Calculated properties

Calculations on scission of surface-bound Si(CH₃)₂ into surface-bound SiCH₃ and CH₃ on Mo(110) with RPBE//rev-vdW-DF2 (remark: not checked against measurements) yield a reaction energy (each species adsorbed separately) of -0.81 eV. Calculations on conversion of the ring species cyclo[CCHCHCHCHCH]* to cyclo[CCCHCHCHCH]* with release of H* onto Ru(101̄1) with optB88-vdW//rev-vdW-DF2 (remark: not checked against measurements) yield a reaction energy (each species adsorbed separately) of -0.19 eV.